* 1L-MoS2 on polar 1L-Al2Se3 (α-In2Se3 type), 2×2 on √3×√3 cells, rotated by 30°, the polar layer strained to fit, as the polar layer's dipole switches from away from MoS2 to toward it: HSE06 on r2SCAN+rVV10 geometries (remark: not checked against measurements) change in the average electrostatic potential at the MoS2 atoms relative to that at the polar-layer atoms 1.995 V